DFT results

| compound | space group | method | density [g/cm³] | energy above competing phases [meV/atom] | cohesive energy [eV/atom] | states at Fermi level [per eV per atom] |
|---|---|---|---|---|---|---|
| PtIr₂Ge₇ | I4/mmm, No. 139 | DFT-r2SCAN | 10.62 | 94 | 4.88 | 0.31 |